Pca2₁ HfO<sub>2</sub> with Si on 12.5% of cation sites, the dopants filling neighbouring cation planes one after another along a, stress-free, Hf28Si4O64 cell; LDA (remark: not checked against measurements); Hill bulk modulus: 227 GPa; Hill shear modulus: 107 GPa